We ran PBEsol+DMFT on the (11-20) surface of Cr2InCl6 (P-31m) (12.4 Å film) and found that its calculated band gap is 1.83 eV.

We ran r2SCAN on a neutral Li interstitial in Sn3GeO8 (Immm) (24-atom cell) and found that its calculated widest gap near the Fermi level is 1.796 eV and its calculated gap between filled and empty levels is 0.000 eV.

When the (110) face of MoRh$_4$ (I4/m) (12.8 Å thick film) is calculated with WC (remark: doubtful: it includes the strain energy of another functional's geometry), the surface energy is 2.88 J/m2.

We ran rev-vdW-DF2 on ordered AlAs$_{0.4}$Sb$_{0.6}$ (Cm) (remark: doubtful: it includes the strain energy of another functional's geometry) and found that its formation energy is -0.30 eV/atom.

When a (100) film of CaPt2Ga2 (about 8 Å thick (on the ordered crystal's own axes), with Sr for the outermost Ca) is calculated with HSE06, the calculated band gap is 0.00 eV.

When Fe$_6$CoNi$_3$ (P4mm) is calculated with WC (remark: doubtful: it includes the strain energy of another functional's geometry), the formation energy is 0.01 eV/atom.

When Ru$_2$Pt$_3$ (R$\bar{3}$m) is calculated with r2SCAN, the lattice constant a is 2.725 Å, the lattice constant c is 34.05 Å, the density is 17.91 g/cm³, the mean distance to the nearest neighbour is 2.667 Å and the shortest distance between two atoms is 2.579 Å.

When CaZn$_4$Ge$_3$ (P4/mmm) is calculated with PBEsol+D3(BJ), the density of states within about 0.4 eV of the Fermi level is 0.209 states/eV per atom.

We ran HSE06 on a thin (10$\bar{1}$0)-oriented layer of Hf$_2$Mn$_3$Fe (thickness: approx. 12 Å, indexing: ordered cell) and found that its calculated band gap is 0.00 eV.

We ran rVV10 on a two-dimensional crystal of TeSe$_2$ (R$\bar{3}$m) (2L) (remark: doubtful: the gap is so narrow that the bands may be inverted) and found that its hole mass (harmonic mean over directions) is 0.439 m_e.

When a neutral indium vacancy defect (site 3 of 3) in ordered In$_{0.6}$Al$_{0.4}$P$_{0.8}$Sb$_{0.2}$ (Cm) (30-atom supercell) is calculated with r2SCAN (remark: doubtful), the net spin moment of the cell is 1 μB.

When WCoPt$_2$ (I4/mmm) is calculated with r2SCAN, the volume is 14.2 Å³/atom.

When a substitutional bismuth impurity at the tin site in a sheet of SnTeS$_4$ (1 of 12 replaced) is calculated with HISS (remark: doubtful), the net spin moment of the cell is 1 μB.

When a Fe-on-Ru substitution (Fe_Ru) in RuLaCa2O6 (R-3) (on 1 of 4 sublattice sites) is calculated with GW (G0W0@HSE06) (remark: doubtful), the calculated widest gap near the Fermi level is 2.203 eV and the calculated gap between filled and empty levels is 2.203 eV.

We ran PBEsol on a neutral In vacancy in In2AsBi (P-4m2) (32-atom cell, from the pure elements) and found that its formation energy is 1.57 eV.

We ran MACE-MPA-0 (machine-learned potential) on a neutral H interstitial in PdCuTe4 (P2/m) (24-atom cell, from the pure elements) and found that its formation energy is 0.54 eV.

We ran HSE06 on In3Al2PAs4 (Imm2) and found that its volume is 25.5 Å³/atom.

We ran LDA on the (010) face of CuP$_4$ (P2$_1$/c) (9.7 Å thick film) and found that its work function is 5.19 eV.

When SrMg$_5$Zn$_2$ (Immm) is calculated with v2-sregTM, the density of states within about 0.4 eV of the Fermi level is 0.479 states/eV per atom.

When the (001) face of Mg$_3$MoN$_4$ (C2/m) (12.1 Å thick film) is calculated with HSE06, the ionization energy is 4.82 eV.

When the (10$\bar{1}$0) face of RhGe$_4$ (P3$_1$21) (8.9 Å thick film) is calculated with PET-OMat-S (machine-learned potential), the surface energy is 0.92 J/m2.

We ran PBEsol on the (010) surface of La2In (Pnma) (5.5 Å film) and found that its work function is 2.98 eV.

We ran r2SCAN on La$_2$PbSnO$_6$ (R3) and found that its mean electron effective mass is 1.47 m_e.

When the (010) surface of Sr3RuC4 (C2/m) (7.5 Å film) is calculated with PBEsol, the calculated band gap is 0.00 eV.

When Ba$_2$CaFeO$_6$ (Fm$\bar{3}$m) is calculated with PBEsol, the volume is 13.6 Å³/atom.

We ran r2SCAN on a neutral hydrogen interstitial in MgLa$_2$Sn$_8$ (P4/mmm) (33-site supercell, all Δμ = 0 relative to the elemental phases) (remark: doubtful) and found that its formation energy is 0.46 eV.

We ran HSE06 on a substitutional chromium impurity at the aluminum site in 211 MAX phase Ta$_2$AlC (1 of 8 replaced) and found that its density of states within about 0.4 eV of the Fermi level is 0.284 states/eV per atom, its spin polarisation near the Fermi level is 6.53 % and its largest spin moment on one atom is 3.861 μB.

We ran HSE06 on SnMoS$_3$Se (C2/m) and found that its calculated band gap is 0.00 eV.

When LaZnAl (Pnma) is calculated with HISS, the density of states within about 0.4 eV of the Fermi level is 0.379 states/eV per atom.

When ordered K$_{2.5}$Rb$_{1.5}$ThSe$_4$ (P1) is calculated with SevenNet-0 (machine-learned potential), the formation energy is -1.44 eV/atom.

We ran vdW-DF3-opt1 on the (001) surface of AgInBi (Immm) (5.9 Å film) and found that its density of states within about 0.2 eV of the Fermi level is 0.822 states/eV per atom.

When a two-dimensional crystal of GeSSe (Pmm2) (1-layer slab) is calculated with LDA, the cleavage energy is 0.22 J/m2.